compound; symmetry; functional; theoretical offset of the absorption onset above the band gap [eV]; absorption threshold for vertical transitions at α = 10 μm⁻¹ [eV]; α_dir(589 nm) [per μm]; ideal PCE at 0.5 μm absorber thickness (direct transitions only) [%]
Y2SnI2; R-3m; r2SCAN+rVV10 shifted to the HSE06 gap; 0.58; 0.90; 20; 3.9
MoFe2P12; No. 60; r2SCAN shifted to the HSE06 gap; 0.56; 2.00; 13; 13.6
Ca2AgBiSe4; No. 10; r2SCAN shifted to the HSE06 gap+SOC; 0.17; 2.27; 6.6; 27.0
NaSrRuO4; No. 107; r2SCAN shifted to the HSE06 gap; 0.61; 2.73; 0.83; 15.3